Calculated properties

With r2SCAN+SOC, we obtain for a Bi(Si) center in ordered CoSi₀.₂₅Ge₀.₇₅ in R3 (1/4 substitution) (remark: doubtful: it includes the strain energy of another functional's geometry) a substitution energy of 3.7 eV.
With DFT-LDA, we obtain for ordered Hf₀.₅Ti₀.₅C in R3̄m a lattice constant a of 3.139 Å, a lattice constant c of 15.30 Å, a D_calc of 9.557 g/cm^3, an average nearest-neighbor distance of 2.197 Å and a shortest interatomic contact of 2.178 Å.
With GGA-PBEsol, we obtain for a 2D sheet of BN in P6̄m2 (4 ML) (remark: doubtful) an ionization potential (IP) of 5.9 eV.
With WC, we obtain for the (0001) face of GaAlO₃ in R3̄ (4.5 Å thick) an ionization potential (IP) of 6.0 eV.
With r²SCAN, we obtain for the (110) surface of Ni2GeSi in Pmm2 (6.9 Å film) an average DOS within approximately ±0.2 eV of the Fermi level of 0.348 states/eV per atom.
Calculations on the (110) face of Ti₃Nb₂N₅ in I4/mmm (4.3 Å thick) with GGA-PBE (remark: doubtful: it includes the strain energy of another functional's geometry) yield an E_surf of 1.2 J m⁻².
Calculations on the (112̄0) face of TaCu in P6̄m2 (7.0 Å thick) with GGA-PBE yield a work function Φ of 3.8 eV.
With PBE+D3(BJ), we obtain for the (100) face of GaAl₂As₃ in Imm2 (8.1 Å thick) an ionization potential (IP) of 5.2 eV.